Computed values

Q: What does full matrix elements in PBEsol, on HSE06's bands give for Al2SnTe (space group I-42d) (carriers: holes)?
A: The hole mobility μ_h (full matrix elements) is 220 cm²/Vs.

Q: What does full matrix elements in PBEsol, on HSE06's bands give for monoclinic ZnAs2?
A: The hole mobility μ_h (full matrix elements) is 160 cm²/Vs.

Task: estimate the full matrix elements in PBEsol, on HSE06's bands result for Ca4SbBr5 (space group Cmmm) (carriers: holes).
Answer: hole mobility μ_h (full matrix elements) 15 cm²/Vs

Q: What does full matrix elements in PBEsol, on HSE06's bands give for CoAu2AlO4 (space group P-3m1) (carriers: holes)?
A: The hole mobility μ_h (full matrix elements) is 300 cm²/Vs.

Q: What does full matrix elements in PBEsol, on HSE06's bands give for TmAgTe2 (space group P3m1) (carriers: holes)?
A: The hole mobility μ_h (full matrix elements) is 76 cm²/Vs.

Task: estimate the full matrix elements in PBEsol, on HSE06's bands result for CdAs2 (space group Pna21) (carriers: holes).
Answer: hole mobility μ_h (full matrix elements) 51 cm²/Vs

Q: What does full matrix elements in PBEsol, on HSE06's bands give for ordered In0.5Al0.5Sb (space group I-42d) (carriers: holes)?
A: The hole mobility μ_h (full matrix elements) is 490 cm²/Vs.

Q: What does full matrix elements in PBEsol, on HSE06's bands give for BN (space group P-6m2) (carriers: holes)?
A: The hole mobility μ_h (full matrix elements) is 150 cm²/Vs.